DFT results

Ta3Nb2Au in P4/mmm, (110) slab, t_film = 9.4 Å | DFT (PBEsol) | calculated band gap: 0.00 eV
CrSCl in Pmmn | hybrid DFT (HSE06) (remark: doubtful: the step to a band edge, which was taken from another method's bands, may not hold here) | calculated band gap: 1.73 eV
MgVO3 in Cmcm | DFT-LDA | calculated band gap: 0.55 eV
ferrous pseudobrookite (FeTi2O5) | hybrid DFT (HSE06) | calculated band gap: 1.94 eV